DFT results

According to LAK on r2SCAN geometries, an O atom (bonded to 3 Ga at 1.88 to 1.92 Å) in amorphous gallium zinc oxide with an atomic Ga:Zn ratio of 5:1 (no defects, quench #1) (remark: such values missed their lab check; a learned potential made the glass) has an oxygen-17 quadrupolar coupling C_Q of 5.26 MHz.

According to LAK on r2SCAN geometries, an O atom (neighbours Ga at 1.85 Å (which has 4 O), Ga at 1.87 Å (3 O), Zn at 2.03 Å (4 O); 2.32 Å from the defect) at an O vacancy holding one H (charge -1; as H on metal; the missing O was bonded to 1 In, 1 Ga and 2 Zn; nearest metals Zn at 1.9 Å, Zn at 2.1 Å, In at 2.7 Å, Ga at 2.7 Å and Zn at 3.1 Å) in a-InGaZnO4 (remark: such values missed their lab check; a learned potential made the glass; metals trap two of the electrons, and in HSE06 such forms are almost never as stable as charge +1) has an oxygen-17 quadrupolar coupling C_Q of 5.39 MHz and a quadrupolar asymmetry of 0.30.

At the LAK on r2SCAN geometries level, an O atom (bonded to 3 Ga; 2.69 Å from the defect) at an O vacancy holding two H (charge +2; as one H on metal and a hydroxyl; the missing O was bonded to 3 Ga; nearest metals Ga at 1.8 Å, Ga at 1.9 Å, Ga at 2.2 Å, Ga at 2.8 Å and Ga at 2.9 Å) in a-Ga2O3 (remark: such values missed their lab check; a learned potential made the glass) shows an oxygen-17 quadrupolar coupling C_Q of 5.30 MHz.

According to HSE06 on r2SCAN geometries, an O atom (bonded to 1 Ga and 3 Zn; 3.02 Å from the defect) at an O vacancy (charge 0; the missing O was bonded to 4 Zn; nearest metals Zn at 1.6 Å, Zn at 1.7 Å, Zn at 1.8 Å, Zn at 1.9 Å and Zn at 2.7 Å) in amorphous In-Ga-Zn-O (In:Ga:Zn = 1:3:6) (remark: such values missed their lab check; a learned potential made the glass) has an oxygen-17 quadrupolar coupling C_Q of 2.92 MHz.